First-principles data

compound, symmetry, method, result
CsCd(NO3)Br2, P63/mmc, r2SCAN with spin-orbit coupling, r2SCAN spin splitting at the valence band maximum 0.000 meV; linear spin-splitting coefficient at the valence band maximum (r2SCAN) 0.00 eV Å; relative weight of the Rashba component in the r2SCAN valence-band-edge spin texture 0.00 %; CBM spin splitting (r2SCAN) 0.000 meV; r2SCAN k-linear spin-splitting coefficient at the CBM 0.00 eV Å
Sr3SbBO3, No. 194, r2SCAN with spin-orbit coupling, r2SCAN spin splitting at the valence band maximum 0.000 meV; linear spin-splitting coefficient at the valence band maximum (r2SCAN) 0.00 eV Å; relative weight of the Rashba component in the r2SCAN valence-band-edge spin texture 0.00 %; CBM spin splitting (r2SCAN) 0.000 meV; r2SCAN k-linear spin-splitting coefficient at the CBM 0.00 eV Å
Na2Sn2Se3, No. 199, r2SCAN with spin-orbit coupling, r2SCAN spin splitting at the valence band maximum 99 meV; CBM spin splitting (r2SCAN) 247 meV; valley splitting energy at the top of the valence band with the r2SCAN meta-GGA 99 meV
ditellurium pentoxide, No. 4, r2SCAN with spin-orbit coupling, "r2SCAN spin splitting at the valence band maximum 5 meV; CBM spin splitting (r2SCAN) 7 meV; r2SCAN k-linear spin-splitting coefficient at the CBM 0.11 eV Å; Rashba character of the spin texture around the conduction band minimum in r²SCAN 20 %; proportion of conduction band edge spin polarization along one axis, r2SCAN meta-GGA 58 %"
CuPtPS2, No. 36, r2SCAN with spin-orbit coupling, r2SCAN spin splitting at the valence band maximum 0.000 meV; linear spin-splitting coefficient at the valence band maximum (r2SCAN) 0.14 eV Å; relative weight of the Rashba component in the r2SCAN valence-band-edge spin texture 84 %; r2SCAN share of the spin texture along one axis near the VBM 87 %; r²SCAN-calculated overall uniaxial share of spin polarisation at the valence band edge 87 %